hydroxylated monoclinic HfO₂(1̄11) surface (2.3 terminal OH/nm², 2.3 bridging OH/nm²), N atom (in C16H41HfN4; bonded to H, 2 C and Hf) of reacted Hf(NEt2)4 (turned into C16H41HfN4 (with H from the slab, on O)), coverage 0.57 per nm²; HSE06 ΔSCF on r²SCAN+rVV10 geometries (remark: its lab check passed, but had no case like this; other products may be lower); core-level N 1s binding energy (from the vacuum level of the adsorbate-free surface, calibrated to one measured line) 404.39 eV
β-Si3N4(0001) with 6.0 NH2 and 6.0 NH per nm², N atom (in a molecule with no bond to the surface; bonded to 2 C and Ti; accepting an H bond from N; one of 4 alike) of intact adsorbed Ti(NMe2)4, coverage 0.67 per nm²; r²SCAN ΔSCF on r²SCAN+rVV10 geometries (remark: its lab check passed, but had no case like this); core-level N 1s binding energy (from the vacuum level of the adsorbate-free surface, calibrated to one measured line) 402.18 eV; core-level N 1s binding-energy shift (relative to the substrate's own line) 1.76 eV; initial-state part of the N 1s shift (relative to the substrate's own line) 1.60 eV; final-state (screening) part of the N 1s shift (relative to the substrate's own line) 0.16 eV
dehydrated amorphous SiO₂ with strained, exposed Si sites and 1.4 free OH/nm², N atom (bonded to H, C and Si; accepting an H bond from O, donating an H bond to O) of intact adsorbed SiH2(NHtBu)2, coverage 0.69 per nm²; PBEsol ΔSCF on r²SCAN+rVV10 geometries (remark: its lab check passed, but had no case like this; one small patch, and a learned potential made the glass; the surface is metastable, as it has a lower form); core-level N 1s binding energy (from the vacuum level of the adsorbate-free surface, calibrated to one measured line) 404.80 eV
amorphous InGaZnO₄ with 6.9 OH groups/nm², N atom (in C12H33N4Zr; bonded to 2 C and Zr; one of 2 alike) of reacted Zr(NEtMe)4 (turned into C12H33N4Zr (with H from the slab, on Ga and O)), coverage 0.43 per nm²; HSE06 ΔSCF on r²SCAN+rVV10 geometries (remark: its lab check passed, but had no case like this; one small patch, and a learned potential made the glass; the surface is metastable, as it has a lower form; other products may be lower); core-level N 1s binding energy (from the vacuum level of the adsorbate-free surface, calibrated to one measured line) 401.89 eV
hydroxylated monoclinic ZrO2(-111), with 4.5 bridging OH per nm², N atom (in C10H31N5Ta; bonded to 2 C and Ta; one of 4 alike) of reacted Ta(NMe2)5 (turned into C10H31N5Ta (with H from the slab, on O)), coverage 0.75 per nm²; r²SCAN ΔSCF on r²SCAN+rVV10 geometries (remark: its lab check passed, but had no case like this; other products may be lower); core-level N 1s binding energy (from the vacuum level of the adsorbate-free surface, calibrated to one measured line) 402.53 eV
O(2×1)/Mo(110) with threefold-hollow adsorption at θ_O = 0.5, N atom (bonded to 2 C and Si) of intact adsorbed SiH3(NMe2), coverage 0.89 per nm²; PBEsol ΔSCF on r²SCAN+rVV10 geometries (remark: its lab check passed, but had no case like this; at best metastable, as a reacted form is lower); core-level N 1s binding energy (from the Fermi level, calibrated to one measured line) 398.76 eV
amorphous HfO2 between TaN(001) electrodes with 4.8 more O per nm², added N atom (bonded to 2 Ta at 1.87 to 2.00 Å and 1 Hf at 2.12 Å; 1.6 Å into the amorphous HfO2 from the electrode's outer plane) at interstitial N (1.6 Å into the amorphous HfO2 from the electrode's outer plane) in a stack; r²SCAN ΔSCF (remark: atoms' shifts narrowly missed their lab check; one small model of the interface; the stack has a lower, rebuilt form; includes a wider rearrangement of the stack); core-level N 1s binding energy (from the Fermi level, calibrated to one measured line) 396.00 eV; core-level N 1s binding-energy shift (relative to the mean line inside the electrode without the defect) -2.03 eV
clean (100) surface of germanium with p(2×2) ordering of buckled dimers, N atom (in C6H18HfN3; bonded to 2 C, and to Ge of the surface) of the adsorbed product of the step Hf(NMe2)3* → Hf(NMe2)2* + NMe2* (earlier: Hf(NMe2)4 dissociates at its bond to NMe2), coverage 0.78 per nm²; r²SCAN ΔSCF on r²SCAN+rVV10 geometries (remark: its lab check passed, but had no case like this; the product may have lower forms); core-level N 1s binding energy (from the vacuum level of the adsorbate-free surface, calibrated to one measured line) 403.14 eV